The reaction GeCl4 → GeCl3* + Cl* on dried a-SiO2 substrate with strained Si exposed at the surface and free OH at 1.4 groups/nm² (supercell area of 1.45 nm²) was studied in r²SCAN+rVV10 (remark: one patch of a glass that a learned potential made; the slab has a lower form), where its transition-state Bader charge of the reacting Si atom equals 3.30 e, its transition-state Bader charge of the reacting O atom equals -1.60 e, its transition-state Bader charge of the reacting Ge atom equals 2.01 e and its transition-state Bader charge of the reacting Cl atom equals -0.57 e.